First-principles data

Q: What does PBE+D3(BJ) give for a sheet of WSe2 (two layers, turned 180°, Se over a hollow)?
A: The electron affinity is 3.6 eV.

Q: What does rev-vdW-DF2 give for an ultrathin sheet of molybdenum ditelluride (180°-twisted bilayer with Te in the hollow position)?
A: The electron affinity is 4.0 eV.

Task: estimate the DFT-LDA result for an ultrathin sheet of molybdenum diselenide (bilayer, 180° twist, Se on top of Mo).
Answer: electron affinity 4.2 eV

Task: estimate the HSE06@PBE result for an ultrathin sheet of InGaSSe (bilayer, 0° twist, S atop Se) (remark: doubtful).
Answer: electron affinity 3.7 eV

Task: estimate the PBE+D3(BJ) result for a sheet of InGaSeTe (two layers, parallel, Se over Te) (remark: doubtful).
Answer: electron affinity 4.5 eV

Q: What does BLYP give for an ultrathin sheet of indium monosulfide (bilayer, 180° twist, S on top of In)?
A: The electron affinity is 4.5 eV.

Task: estimate the PBE+D3(BJ) result for an ultrathin sheet of gallium(II) sulfide (bilayer, 180° twist, S on top of Ga).
Answer: electron affinity 3.8 eV